Computed values

We ran LDA on PBEsol geometries on randomly located titanium vacancy defects (V_Ti) in Al2Ti (Cmmm) (concentration 19% on the titanium sublattice, 6.2 per 100 sites overall) and found that its Fermi-level DOS per atom is 0.52 states/(eV atom). When randomly distributed substitutional Cl on N sites in TiN (Fm-3m) (concentration 6% on the nitrogen sublattice, 2.9 per 100 sites overall) is calculated with r²SCAN on PBEsol geometries, the Fermi-level DOS per atom is 0.42 states/(eV atom). When a substrate-free layer, 1.41 nm thick, parallel to the (110) plane of Nb (Im-3m) (thickness of 6 atomic planes) is calculated with DFT (r2SCAN), the Fermi-level DOS per atom is 1.26 states/(eV atom). We ran PBEsol + non-self-consistent spin-orbit coupling on rescaled r²SCAN geometries on a substrate-free layer, 1.77 nm thick, parallel to the (110) plane of Ir (Fm-3m) (thickness of 13 atomic planes) and found that its Fermi-level DOS per atom is 1.07 states/(eV atom). When randomly distributed substitutional Zr on Al sites in Al3Zr (Pm-3m) (concentration 8% on the aluminum sublattice, 5.8 per 100 sites overall) is calculated with LDA on PBEsol geometries, the Fermi-level DOS per atom is 0.43 states/(eV atom). We ran RPBE on rescaled r²SCAN geometries on a free-standing 1.32 nm diameter [100] nanowire of Au (Fm-3m) (32 atoms per repeat) and found that its Fermi-level DOS per atom is 0.354 states/(eV atom). When a substrate-free layer, 0.67 nm thick, parallel to the (100) plane of Mo3Si (Pm-3n) (5-layer slab, Mo/Si-terminated on both sides) is calculated with PBEsol + non-self-consistent spin-orbit coupling on rescaled r²SCAN geometries, the Fermi-level DOS per atom is 0.919 states/(eV atom). We ran DFT (PBEsol) on randomly placed Ta vacancies in Al3Ta (I4/mmm) (D022 structure, 6.2 per 100 lattice sites, or 25% of the Ta sites) and found that its Fermi-level DOS per atom is 0.27 states/(eV atom). We ran r²SCAN on PBEsol geometries on randomly placed interstitial H atoms in WSi2 (I4/mmm) (12.2 per 100 lattice sites) and found that its Fermi-level DOS per atom is 0.21 states/(eV atom). We ran r²SCAN on PBEsol geometries on randomly distributed substitutional Ge on Si sites in CoSi2 (Fm-3m) (concentration 18% on the silicon sublattice, 12.1 per 100 sites overall) and found that its Fermi-level DOS per atom is 0.31 states/(eV atom). When a random distribution of interstitial hydrogen in Co (P63/mmc) (concentration of 12.0 per 100 lattice sites, magnetic moments initialized parallel) is calculated with r²SCAN on PBEsol geometries (remark: this functional tends to overestimate metals' moments), the Fermi-level DOS per atom is 0.66 states/(eV atom). We ran r²SCAN on PBEsol geometries on randomly distributed substitutional Al on Ru sites in RuAl (Pm-3m) (concentration 24% on the ruthenium sublattice, 11.8 per 100 sites overall) and found that its Fermi-level DOS per atom is 0.31 states/(eV atom). We ran DFT (r2SCAN) on a freestanding 0.64-nm-diameter nanowire oriented along the [0001] direction of Ru (P63/mmc) (10 atoms/cell) (remark: magnetic here, unlike the bulk, perhaps spuriously) and found that its Fermi-level DOS per atom is 0.652 states/(eV atom). When a substrate-free layer, 1.19 nm thick, parallel to the (111) plane of Ag (Fm-3m) (thickness of 5 atomic planes) is calculated with PBEsol on rescaled r²SCAN geometries, the Fermi-level DOS per atom is 0.277 states/(eV atom). When randomly distributed substitutional Si on Ru sites in RuSi (Pm-3m) (concentration 12% on the ruthenium sublattice, 6.1 per 100 sites overall) is calculated with r²SCAN on PBEsol geometries (remark: many defects may have changed form on relaxing; not fully relaxed), the Fermi-level DOS per atom is 0.21 states/(eV atom). When randomly distributed substitutional Hf on Al sites in Al3Hf (I4/mmm) (D0_22 phase, defects on 8% of Al sites, or 6.2 per 100 total sites) is calculated with DFT (PBEsol), the Fermi-level DOS per atom is 0.44 states/(eV atom).